First-principles data

When the Ba_Hf-Fᵢ associate in monoclinic HfO₂ (charge -1, on the O site with 3 Hf at 2.04 to 2.14 Å, atom: F with 3 Hf at 2.15 to 2.67 Å, 6 O at 2.26 to 2.75 Å and 1 Ba at 2.42 Å, part of the defect) is calculated with r2SCAN, the F Bader charge q (ground state) is -0.80 e.